First-principles data

[PBE] magnesium germanium nitride (MgGeN₂) (space group No. 160), neutral Nᵢ, 28 atoms per supercell, pure elements as reference (remark: doubtful: it includes the strain energy of another functional's geometry): defect formation energy = 3.32 eV
[HSE06@PBE] mercury(II) sulfide (HgS), slab cut parallel to the (110) plane, ≈10 Å thick, S → Te substitution at the outermost S sites: ionization energy = 5.01 eV
[PBEsol] BaSrCaReS₆ (space group No. 82) (remark: doubtful: the cell and its end members may not have kept one structure): energy of mixing from Ba2CaReS6 and Sr2CaReS6 in the I4/m structure = -2.343 meV/atom
[LDA] V2AlC MAX phase (space group P63/mmc), (10-10) surface, 10.1 Å film: work function = 4.03 eV
[PBE] rock-salt scandium(III) nitride, (110) slab, film thickness 6.4 Å: electron affinity = 2.52 eV
[LDA] vanadium(IV) selenide (VSe₂) (space group No. 164), nanosheet, 4 layers thick (remark: not the ground state): computed band gap = 0.00 eV
[PBEsol+D3(BJ)] SiGe₃O₈ (space group No. 3) (remark: doubtful: it includes the strain energy of another functional's geometry): energy of formation = -2.06 eV/atom
[PET-OMat-S+D3(BJ) (machine-learned potential)] MoSSe (space group No. 164), nanosheet, 1 layer thick: energy of formation = -0.74 eV/atom
[PBEsol] Sr, (10-10) film, about 11 Å thick, with Pb for the outermost Sr: work function = 3.20 eV
[LDA] 3C-carborundum (space group No. 216), (110) slab, 7.7-Å-thick slab passivated with hydrogen: ionization energy = 5.28 eV
[PBEsol] NiAgCu₂ (space group No. 99), (110) slab, film thickness 3.8 Å: surface energy = 1.68 J/m2
[PBEsol] Ni₂AuSn (space group No. 63): computed band gap = 0.00 eV